DFT results

Within DFT (r2SCAN), Pd7PtAu4 in P-1 is found to have an average net Bader charge per Pd atom of 0.07 e, an average net Bader charge per Pt atom of -0.18 e and an average net Bader charge per Au atom of -0.08 e.
K6MgO4 in P63mc was studied in DFT (r2SCAN), where its average net Bader charge per K atom equals 0.77 e, its average net Bader charge per Mg atom equals 1.70 e and its average net Bader charge per O atom equals -1.58 e.
Within DFT (r2SCAN), HfNbSn in P4/nmm is found to have an average net Bader charge per Hf atom of 1.25 e, an average net Bader charge per Nb atom of 0.36 e and an average net Bader charge per Sn atom of -1.61 e.
Within DFT (r2SCAN), Y3Co11B4 in P6/mmm is found to have an average net Bader charge per Y atom of 1.65 e, an average net Bader charge per Co atom of -0.26 e and an average net Bader charge per B atom of -0.51 e.
Y3FeGa3Sn2 in P-62m was studied in DFT (r2SCAN), where its average net Bader charge per Y atom equals 1.57 e, its average net Bader charge per Fe atom equals -0.61 e, its average net Bader charge per Ga atom equals -0.39 e and its average net Bader charge per Sn atom equals -1.46 e.
Within DFT (r2SCAN), CaHfO3 in Imma is found to have an average net Bader charge per Ca atom of 1.61 e, an average net Bader charge per Hf atom of 2.69 e and an average net Bader charge per O atom of -1.43 e.
Within DFT (r2SCAN), Ca2LaRh9 in R-3m is found to have an average net Bader charge per Ca atom of 1.35 e, an average net Bader charge per La atom of 1.59 e and an average net Bader charge per Rh atom of -0.48 e.
CsHPO3F in P-1 was studied in DFT (r2SCAN), where its average net Bader charge per Cs atom equals 0.93 e, its average net Bader charge per H atom equals 0.66 e, its average net Bader charge per P atom equals 3.87 e, its average net Bader charge per O atom equals -1.53 e and its average net Bader charge per F atom equals -0.85 e.
Ag5VS4F2 in Amm2 was studied in DFT (r2SCAN), where its average net Bader charge per Ag atom equals 0.60 e, its average net Bader charge per V atom equals 1.60 e, its average net Bader charge per S atom equals -0.77 e and its average net Bader charge per F atom equals -0.76 e.
Within DFT (r2SCAN), BiZnVO5 in P21/c is found to have an average net Bader charge per Bi atom of 1.98 e, an average net Bader charge per Zn atom of 1.43 e, an average net Bader charge per V atom of 2.25 e and an average net Bader charge per O atom of -1.13 e.
Cu5GaP in P4/mmm was studied in DFT (r2SCAN), where its average net Bader charge per Cu atom equals 0.10 e, its average net Bader charge per Ga atom equals 0.15 e and its average net Bader charge per P atom equals -0.64 e.
NdOs4P12 in Im-3 was studied in DFT (r2SCAN), where its average net Bader charge per Nd atom equals 1.80 e, its average net Bader charge per Os atom equals 0.02 e and its average net Bader charge per P atom equals -0.16 e.
Within DFT (r2SCAN), Sc5Rh6Al in Immm is found to have an average net Bader charge per Sc atom of 1.57 e, an average net Bader charge per Rh atom of -1.56 e and an average net Bader charge per Al atom of 1.53 e.
Within DFT (r2SCAN), BiGa2IrO8 in Cmmm is found to have an average net Bader charge per Bi atom of 2.59 e, an average net Bader charge per Ga atom of 2.04 e, an average net Bader charge per Ir atom of 2.16 e and an average net Bader charge per O atom of -1.10 e.
Within DFT (r2SCAN), La2RhTl8 in P4/mmm is found to have an average net Bader charge per La atom of 1.38 e, an average net Bader charge per Rh atom of -0.51 e and an average net Bader charge per Tl atom of -0.28 e.
Within DFT (r2SCAN), Ba3PdGa3 in Cmcm is found to have an average net Bader charge per Ba atom of 1.06 e, an average net Bader charge per Pd atom of -1.03 e and an average net Bader charge per Ga atom of -0.72 e.